At the DFT (PBEsol) level, MgO4Sc2 (space group Cmce, No. 64) shows an electron effective mass of 1.11 m0. At the DFT (PBEsol) level, InAl4P3As2 (space group R3m) shows an electron effective mass of 0.34 m0. At the HSE06 hybrid DFT level, Cu2ScGaS4 (space group I-4) shows an electron effective mass of 0.75 m0. According to r2SCAN meta-GGA, In2MgTe4 (space group I4/m, No. 87) has an electron effective mass of 0.27 m0.